First-principles data

| compound | space group | case | theory | remark | result | experiment |
|---|---|---|---|---|---|---|
| Ti5NbC3N3 | P3m1 | -3% uniaxial strain along [1-100], other dimensions held | DFT (PBE) | - | density of states within about 0.4 eV of the Fermi level 0.320 states/eV per atom; energy relative to the unstrained cell 15.73 meV/atom; uniaxial stress, positive in tension -17.04 GPa | - |
| La2Mn3Ir3Ge4 | P2/m | (001) biaxial strain, ε = +0.75% | DFT (PBE) | - | density of states within about 0.4 eV of the Fermi level 0.598 states/eV per atom; spin polarisation near the Fermi level -33.38 %; largest spin moment on one atom 3.064 μB | - |
| Au2ZnSnSe4 | Aem2 | - | DFT (PBEsol) | - | density of states within about 0.4 eV of the Fermi level 0.290 states/eV per atom; energy relative to the I-4 order 42.40 meV/atom | - |
| PtAu | Imma | - | DFT (PBE) | - | density of states within about 0.4 eV of the Fermi level 0.709 states/eV per atom | - |
| W3HfS8 | P-6m2 | - | rev-vdW-DF2 | - | density of states within about 0.4 eV of the Fermi level 0.106 states/eV per atom | - |
| Mo3AlC2 | P63/mmc | -2.4% biaxial strain in the (0001) plane | r2SCAN+rVV10 | - | density of states within about 0.4 eV of the Fermi level 0.747 states/eV per atom | - |
| Hf3WSi2 | C2 | lattice parameters set to Ta3WSi2 values | AM05 | - | density of states within about 0.4 eV of the Fermi level 0.486 states/eV per atom | - |
| Hf7ZrN8 | P-6m2 | +2% biaxial strain in the (10-10) plane, other dimensions held | DFT (PBEsol) | - | density of states within about 0.4 eV of the Fermi level 0.259 states/eV per atom; energy relative to the unstrained cell 18.67 meV/atom; mean in-plane stress, positive in tension 12.71 GPa | - |
| Zr5Ge3 | P6_3/mcm | +1% [0001] uniaxial strain | WC | - | density of states within about 0.4 eV of the Fermi level 0.526 states/eV per atom | - |
| VNbO4 | Pc | - | DFT (PBEsol) | - | density of states within about 0.4 eV of the Fermi level 0.403 states/eV per atom; spin polarisation near the Fermi level 68.77 %; largest spin moment on one atom 1.621 μB | - |
| RuCoCu4Al6 | P2/m | at 1.5 GPa | PW91 | - | density of states within about 0.4 eV of the Fermi level 0.439 states/eV per atom | - |
| TiTaSi | Pnma | - | SCAN | - | density of states within about 0.4 eV of the Fermi level 0.534 states/eV per atom | - |
| Nb8Ni2SnSi | P422 | - | r2SCAN meta-GGA | - | density of states within about 0.4 eV of the Fermi level 0.798 states/eV per atom | - |
| Ge5Si6C5 | Cm | - | GFN1-xTB (tight binding) | - | density of states within about 0.4 eV of the Fermi level 0.128 states/eV per atom | - |
| ordered GaP0.5Sb0.5 | R3m | - | DFT (PBEsol) | - | density of states within about 0.4 eV of the Fermi level 0.064 states/eV per atom | - |
| Al2B4N5As | P3m1 | - | PBE+D3(BJ) | doubtful: the k-mesh, or the interpolation on it, may be too coarse | density of states within about 0.4 eV of the Fermi level 0.162 states/eV per atom | - |
| SbB7N8 | P-6m2 | - | DFT-LDA | - | density of states within about 0.4 eV of the Fermi level 0.111 states/eV per atom | - |
| TiMo2ReS8 | P-6m2 | +3% shear strain between [11-20] and [1-100] | rev-vdW-DF2 | doubtful | density of states within about 0.4 eV of the Fermi level 0.299 states/eV per atom | - |
| WTaO4 | P-42_1m | lattice parameters set to WIrO4 values | DFT (PBE) | - | density of states within about 0.4 eV of the Fermi level 0.382 states/eV per atom | - |
| AlB2As3 | P-3m1 | - | DFT-LDA | - | density of states within about 0.4 eV of the Fermi level 0.337 states/eV per atom | - |
| Nb2CN | Fd-3m | - | LAK | - | density of states within about 0.4 eV of the Fermi level 0.335 states/eV per atom | - |
| RuCo2NiSi8 | C2/m | at 6 GPa | DFT-LDA | - | density of states within about 0.4 eV of the Fermi level 0.351 states/eV per atom | - |
| MnBi | P63/mmc | spins ferromagnetic | r2SCAN meta-GGA | - | density of states within about 0.4 eV of the Fermi level 0.384 states/eV per atom; spin polarisation near the Fermi level 4.32 %; largest spin moment on one atom 3.823 μB | MnBi (low-temperature phase, NiAs type, P63/mmc): ordered moment = 4 μB (for Mn, 10 K, neutron diffraction) |
| LiLaVAs2 | Pmmm | ferromagnetic (001) planes stacked antiferromagnetically | DFT (PBEsol) | - | density of states within about 0.4 eV of the Fermi level 0.659 states/eV per atom; largest spin moment on one atom 1.823 μB; energy relative to the ferromagnetic start 22.74 meV per V atom | - |